Computed values

Within r2SCAN, BaZnGa2Sn [Imm2] is found to have an absorption of a small sphere in water (400 to 700 nm) of 12 μm²/μm³ and an absorption of a small sphere in water (700 to 1350 nm) of 4.5 μm²/μm³.

Within r2SCAN, La2YNi2 [P4/mbm] is found to have an absorption of a small sphere in water (400 to 700 nm) of 15 μm²/μm³ and an absorption of a small sphere in water (700 to 1350 nm) of 4.3 μm²/μm³.

Within r2SCAN, Rh2TiIn [Fm-3m] is found to have an absorption of a small sphere in water (400 to 700 nm) of 7.1 μm²/μm³ and an absorption of a small sphere in water (700 to 1350 nm) of 5.0 μm²/μm³.

Pd12ZnBi3 [P4/mmm] was studied in r2SCAN, where its absorption of a small sphere in water (400 to 700 nm) equals 12 μm²/μm³ and its absorption of a small sphere in water (700 to 1350 nm) equals 3.0 μm²/μm³.

HfRhAl [Pnma] was studied in r2SCAN, where its absorption of a small sphere in water (400 to 700 nm) equals 13 μm²/μm³ and its absorption of a small sphere in water (700 to 1350 nm) equals 5.0 μm²/μm³.

Within r2SCAN, ZrTi2Si [Cmcm] is found to have an absorption of a small sphere in water (400 to 700 nm) of 15 μm²/μm³ and an absorption of a small sphere in water (700 to 1350 nm) of 4.7 μm²/μm³.

Within r2SCAN+rVV10, Sn3Se3S [Cmcm] is found to have an absorption of a small sphere in water (400 to 700 nm) of 11 μm²/μm³ and an absorption of a small sphere in water (700 to 1350 nm) of 8.6 μm²/μm³.

Within r2SCAN, RhIr2Cu [C2/m] is found to have an absorption of a small sphere in water (400 to 700 nm) of 9.0 μm²/μm³ and an absorption of a small sphere in water (700 to 1350 nm) of 1.7 μm²/μm³.

HfTaW4 [F-43m] was studied in r2SCAN, where its absorption of a small sphere in water (400 to 700 nm) equals 7.7 μm²/μm³ and its absorption of a small sphere in water (700 to 1350 nm) equals 3.5 μm²/μm³.

Hf3O [R-3c] was studied in r2SCAN, where its absorption of a small sphere in water (400 to 700 nm) equals 14 μm²/μm³ and its absorption of a small sphere in water (700 to 1350 nm) equals 4.4 μm²/μm³.

La3GaI3 [I4_132] was studied in r2SCAN+rVV10, where its absorption of a small sphere in water (400 to 700 nm) equals 16 μm²/μm³ and its absorption of a small sphere in water (700 to 1350 nm) equals 9.6 μm²/μm³.

Within r2SCAN, BaAg2P2 [I4/mmm] is found to have an absorption of a small sphere in water (400 to 700 nm) of 12 μm²/μm³ and an absorption of a small sphere in water (700 to 1350 nm) of 3.4 μm²/μm³.